Calculated properties

Task: estimate the r²SCAN result for an O atom (bonded to 2 Ga and 2 Zn; to 1 Ga and 2 Zn without the defect; 3.17 Å from the defect) at an O vacancy holding one H (charge -1; as H on metal; the missing O was bonded to 2 In and 2 Zn; nearest metals In at 1.7 Å, Zn at 1.9 Å, In at 2.1 Å, Zn at 2.4 Å and Ga at 3.4 Å) in melt-quenched amorphous InGaZnO4 (quench rate 3 K/ps) (remark: such values missed their lab check; a learned potential made the glass; it may ionize in a larger cell; metals trap two of the electrons, and in HSE06 such forms are almost never as stable as charge +1).
Answer: NQCC C_Q for ¹⁷O 1.95 MHz and electric-field-gradient (EFG) asymmetry η 0.57

Q: What does ωB97M-V/SMD//B3LYP-D4 give for the aqueous cleavage of the Si-C bond of Si(OH)3-C6H5 (a cluster model of a low-k film, as made or after a plasma) by HF2⁻ (3 further explicit waters, etchant at 1 mol/L, associative path) (remark: this method missed its lab check)?
A: The Δ‡G at 25 °C (greatest increase from the reactants or any preceding local minimum) is 116.2 kJ mol⁻¹, the lg(k/s⁻¹) per bond from Eyring theory at 25 °C and c(etchant) = 1 mol/L is -7.6 and the log10 of the bimolecular Eyring rate constant per bond (L mol⁻¹ s⁻¹, 25 °C, dilute limit) is -7.6.

Q: What does DD-PBE0 on HSE06 geometries give for C at the O position paired with interstitial Na in quartz (silicon(IV) oxide) (P3221, #154) (charge 0, spin 1/2, about C1 symmetry, nucleus: Na with 4 O at 2.07 to 2.34 Å, part of the defect, 4.84 Å from the atom with the most spin)?
A: The CQ(²³Na) is -7.17 MHz and the spin-up minus spin-down electron count in the atom's Voronoi cell is 0.000 electrons.

Q: What does HSE06-D3//r2SCAN+rVV10 give for NF3 adsorbed on the clean m-HfO2(001) surface (0.95 intact molecules per nm²) (remark: not checked against measurements; the surface is metastable, as it has a lower form; at best metastable, as a reacted form is lower in r2SCAN+rVV10)?
A: The adsorption energy, defined as E(adsorbate/surface) − E(surface) − E(free adsorbate) is -0.23 eV.

Q: What does LDA on r2SCAN+rVV10 geometries give for a freestanding (101)-oriented tetragonal ZrO2 (P42/nmc) thin film with a thickness of 6 cation layers (bare surfaces, (hkl) referred to 3.6 × 3.6 × 5.2 Å, 1 Y-for-Zr substitution and 1 H interstitial per 45 Å² cell, dopants in the second cation layer) (remark: not checked against measurements)?
A: The energy of solution with bixbyite Y2O3 and H2O as reactants and monoclinic ZrO2 as product is -0.414 eV per Y and the E_vac offset change vs. undoped film (dopant-side face − far face) is 0.29 eV.

Q: What does HSE06 on r2SCAN+rVV10 geometries give for the rock-salt phase of AlN containing 2.08 at.% Ca (cation basis) and 2.08 at.% O (anion basis) (unstressed, disorder represented by a single Al47CaN47O quasirandom cell) (remark: not checked against measurements)?
A: The valence band offset relative to the wurtzite phase (anion-aligned) is 0.66 eV and the CBM offset from the wurtzite phase with alignment at the anions is 1.26 eV.

Q: What does DD-PBE0 give for hydrogen interstitial (H_i) in amorphous In-Zn oxide with In:Zn = 2:1 (averaged over samples, Fermi level at EC, chemical potential from ½H2) (remark: a learned potential made the glass; the activation energy is too high, to judge by measurements)?
A: The sum of the lowest formation energy and the long-range migration barrier, charge +1 is 0.03 eV.

Q: What does HSE06//r2SCAN+rVV10 give for the reaction OH(surface) + HF(g) → F(surface) + H2O(g) on Si(111) with each top Si singly capped by OH, 2.6 OH per nm² of which are replaced by F (1.15 nm² surface cell) (remark: r2SCAN+rVV10 missed its lab check on metals)?
A: The integral reaction energy at this coverage, averaged from zero coverage is -0.34 eV and the interval-averaged reaction energy (coverage from 0.9/nm² to the current coverage) is -0.35 eV.

Task: estimate the LAK with a full core hole on r2SCAN geometries result for an O atom (neighbours In at 2.15 Å (which has 5 O), In at 2.16 Å (6 O), In at 2.18 Å (6 O), In at 2.42 Å (5 O); 2.75 Å from the defect) at an O vacancy (charge 0; the missing O was bonded to 4 In; nearest metals In at 1.8 Å, In at 1.9 Å, In at 2.2 Å, In at 2.9 Å and In at 3.5 Å) in amorphous In2O3 (remark: such values missed their lab check; a learned potential made the glass; it may ionize in a larger cell).
Answer: change in oxygen K-edge X-ray absorption onset energy from that of the same atom without the defect -0.31 eV and change in oxygen K-edge X-ray absorption centroid energy from that of the same atom without the defect 0.03 eV

Q: What does rev-vdW-DF2//r2SCAN+rVV10 give for the reaction HfI* + F* + HI(g) → HfI2* + HF(g) at the added Hf atom (originally bonded to 6 F) on (100) surface of HfF4 with one extra HfF4 unit (1.52 nm² surface cell) (remark: not checked against measurements)?
A: The reaction energy of the ligand's uptake is 0.43 eV.

Q: What does r²SCAN give for an O atom (bonded to 3 In and 1 Ga; 2.90 Å from the defect) at interstitial H (charge -1; as H on metal; nearest metals In at 1.9 Å, In at 1.9 Å, Ga at 2.3 Å, In at 3.2 Å and Ga at 3.3 Å) in amorphous ternary oxide containing indium and gallium in a mole ratio of 2 to 1 (remark: such values missed their lab check; a learned potential made the glass; usually not the lowest form at this charge)?
A: The NQCC C_Q for ¹⁷O is 1.89 MHz and the electric-field-gradient (EFG) asymmetry η is 0.69.

Task: estimate the PBE0-D3(BJ)//ωB97X-D3(BJ) result for the gas-phase dissociative electron attachment e⁻ + S(OEt)2 → S(OEt)⁻ + OEt (remark: not checked against measurements; a structure keeps a stray imaginary mode).
Answer: Eth (thermochemical, 0 K) 0.98 eV

Task: estimate the optB88-vdW//rev-vdW-DF2 result for the reaction Ru(C6H6)(tmm)* → Ru(CH2C(CH)CH2)(C6H6)* + H* on Ru(0001) precovered with 3.1 tmm per nm² (1.59 nm² cell, tmm: trimethylenemethane) (remark: the same calculation in rev-vdW-DF2 missed its lab check on clean surfaces' barriers).
Answer: activation energy (Ea) relative to the adsorbed reactant state 2.27 eV and transition-state level on the energy profile, with the gas-phase reactant as zero 1.55 eV

Q: What does HSE06 on r2SCAN geometries give for an Mn atom inserted into amorphous Si2N2O (net charge +2, Fermi energy at midgap, cell average over ground-state sites) (remark: not checked against measurements; a learned potential made the glass; the guest binds to a flaw of the glass in some cells)?
A: The incorporation energy relative to an isolated Mn atom is -1.43 eV.

Task: estimate the RPBE//rev-vdW-DF2 result for RhCl(PF3)2(ads) → RhCl(PF3)(ads) + PF3(ads) on B-covered Rh(111), initial B coverage 23.5 atoms nm⁻² (surface cell area 1.57 nm²) (remark: the layer has a lower arrangement that the search missed; the barrier may be far too high, as the path may not begin at the reactant's lowest pose; the surface itself rearranges; the search may have missed a lower arrangement of the layer; the clean surface's value is doubtful).
Answer: change in apparent activation energy relative to the clean surface, both measured from the gas phase -0.21 eV

Q: What does LAK on r2SCAN geometries give for a Ga atom (bonded to 4 O at 1.79 to 1.87 Å) in amorphous In-Ga-Zn-O (In:Ga:Zn = 1:4:1) (defect-free, melt-quenched sample 4) (remark: such values missed their lab check; a learned potential made the glass)?
A: The ⁷¹Ga C_Q is -17.9 MHz.

Task: estimate the transition-state theory with Eckart tunneling on ωB97M-V//ωB97X-D3(BJ) result for the gas-phase reaction Al(CH3CH(CH3)O)(CH3)2 + SiF(OSiH3)3 → Al(CH3CH(CH3)O)(CH3)F + Si(CH3)(OSiH3)3 (second reactant: a molecular model of a fluoride; surface modeled: silica) (remark: not checked against measurements; a lower saddle may exist).
Answer: log₁₀ of the rate coefficient in cm³ molecule⁻¹ s⁻¹ at 100 °C in the high-pressure limit -25.1, log₁₀ of the rate coefficient in cm³ molecule⁻¹ s⁻¹ at 200 °C in the high-pressure limit -23.6, log₁₀ of the rate coefficient in cm³ molecule⁻¹ s⁻¹ at 300 °C in the high-pressure limit -22.6 and log₁₀ of the rate coefficient in cm³ molecule⁻¹ s⁻¹ at 400 °C in the high-pressure limit -21.9

Task: estimate the optB86b-vdW on r2SCAN geometries result for Al at the Si position in orthorhombic titanium disilicide (TiSi2) (Cmcm, #63) (lowest-energy inequivalent site) (remark: not checked against measurements).
Answer: solution energy of Al relative to bulk Al and bulk Si -0.06 eV

Q: What does DD-RSH-CAM give for interstitial Mn in hafnium zirconate (HfZrO4) (P-1, #2) (chemically ordered alloy) (remark: a lower state may be missing; less sure for a partly filled d or f shell; this method missed its lab check)?
A: The charge-state transition level (+3/+2) referenced to the VBM is 3.35 eV, the charge-state transition level (+3/+2) under the CBM is 3.18 eV, the charge-state transition level (+2/+1) referenced to the VBM is 4.34 eV, the charge-state transition level (+2/+1) under the CBM is 2.18 eV, the charge-state transition level (+1/0) referenced to the VBM is 5.37 eV and the charge-state transition level (+1/0) under the CBM is 1.15 eV.

Task: estimate the r2SCAN+rVV10 result for AlN(0001) at 3 F per 4 top-layer Al, in which 6.0 N atoms per nm² have each been replaced by 3 F (1.00 nm² surface cell) (remark: a rebuilt layer, which a real surface needn't reach; from a provisional projection; the polar slab has an unscreened field).
Answer: average per-bond F–Al ICOHP of introduced fluorine (coordinated by 2 Al, at least one exceeding its height by more than 0.6 Å) -5.13 eV and average ICOBI-derived bond order between added F and its bonded Al neighbors (2 in all, at least one more than 0.6 Å above it) 0.37

Task: estimate the harmonic transition-state theory on rev-vdW-DF2 result for the reaction HN(CH3)2* → CH3NHCH2* + H* on Co/Si-terminated CoSi2(110) (remark: this method missed its lab check on barriers).
Answer: base-10 logarithm of the forward reaction rate constant in s⁻¹ at 200 °C 3.6, base-10 logarithm of the forward reaction rate constant in s⁻¹ at 300 °C 5.1, base-10 logarithm of the forward reaction rate constant in s⁻¹ at 400 °C 6.2, log10 of the backward rate constant in site⁻¹ s⁻¹ at 300 °C and unit coverages 4.2 and log10 of the reaction probability per gas-surface collision at 300 °C -2.0

Q: What does LAK on r2SCAN geometries give for a Zn atom (bonded to 4 O; 3.48 Å from the defect) at an O vacancy holding one H (charge +1; as H on metal; the missing O was bonded to 2 Ga and 1 Zn; nearest metals Ga at 1.6 Å, Zn at 1.9 Å, Ga at 2.1 Å, Zn at 3.4 Å and Zn at 3.7 Å) in amorphous ternary oxide containing gallium and zinc in a mole ratio of 2 to 1 (remark: such values missed their lab check; a learned potential made the glass)?
A: The ⁶⁷Zn NMR quadrupolar coupling parameter C_Q is 36.8 MHz.

Q: What does DD-RSH-CAM give for Sc at the Si position in orthorhombic silicon carbodiimide nitride (Si2CN4) (Aea2, #41) (remark: less sure for a partly filled d or f shell; the carriers may be the host's own; a charge may not be stable; this method missed its lab check)?
A: The charge-state transition level (+1/0) referenced to the VBM is 0.94 eV and the charge-state transition level (+1/0) under the CBM is 6.52 eV.

Task: estimate the RPBE on r2SCAN geometries result for Mg on Cu's site in amorphous Cu50Zr50 (mean over sites) (remark: not checked against measurements; a learned potential made the glass).
Answer: substitution energy with bulk Mg and bulk Cu as reference states 0.99 eV